Nickel on the platinum sublattice at the γus configuration for (111) slip by 1/6[11-2] in Pt (platinum) in Fm-3m, cubic was studied in DFT (r2SCAN) (remark: this method probably overstates the magnetism), where its m_Ni at the fault-plane nearest site equals 1.25 μ_B and its magnetic moment of Ni far from the fault equals 1.24 μ_B.
Within DFT (r2SCAN), Ni migration by the vacancy mechanism in Al in Fm-3m (on Al's site, paired with a vacancy of Al) is found to have a magnetic moment of Ni in the lowest-energy state of 0 μ_B, a ground-state relaxation volume of -13.0 Å³ and a minimum Ni-Al distance in the ground state of 2.70 angstrom.